Task: estimate the SevenNet-0 (machine-learned potential) result for La2Pd6B (R-3m, No. 166) (remark: doubtful: it relaxed to a cell whose proportions differ from the given one's by over 8%; without LO-TO splitting).
Answer: top zone-centre optical mode 270 cm⁻¹

Task: estimate the PET-OMAD-S (machine-learned potential) result for BaPt2CuGa4 (R-3m, No. 166) (remark: without LO-TO splitting).
Answer: top zone-centre optical mode 188 cm⁻¹

Q: What does PET-MAD-S 1.6 (machine-learned potential) give for Mg4Pd5Au (P4/mmm) (remark: without LO-TO splitting)?
A: The top zone-centre optical mode is 306 cm⁻¹.

Task: estimate the DFT-PBEsol result for Mg5Zr4 (I4/mmm, No. 139) (remark: without LO-TO splitting).
Answer: top zone-centre optical mode 245 cm⁻¹